Calculated properties

formula	symmetry	system	theory	remark	result
O_i in a-In-Zn-O (In:Zn = 1:1)	-	charge -2, as an oxide ion, with O bonded to Zn at 2.01 Å, In at 2.14 Å, In at 2.18 Å, In at 2.22 Å	r2SCAN	a learned potential made the glass	harmonic wavenumber of the highest localised defect vibration (host immobilised) 546 cm⁻¹; AIM charge q(O) of that atom -1.30 e
rhombohedral Al$_{2}$O$_{3}$	R$\bar{3}$c, rhombohedral	corundum-type, under pure shear stress along [01$\bar{1}$$\bar{1}$] on (01$\bar{1}$2)	RPBE	-	Cauchy shear stress at 21% shear strain 30.0 GPa; Cauchy shear stress at 24.5% shear strain 32.1 GPa; Cauchy shear stress at 25.4% shear strain 32.1 GPa